Computed values

crystal, symmetry, theory, bulk modulus [GPa], measured
Ru₃Ag, P4/mmm, MACE-MPA-0 (machine-learned potential), 178, -
CdZrO₃, R3̄, PET-OMAD-S (machine-learned potential), 145, -
Ir, -, GGA-PBEsol, 392, "bulk modulus = 341 GPa (fcc, 300 K, neon pressure medium, to 70 GPa, XRD compression)"
zinc-blende GaP, F-43m, PET-OMAD-S (machine-learned potential), 78, "bulk modulus = 88.2 GPa (zincblende, ultrasonic)"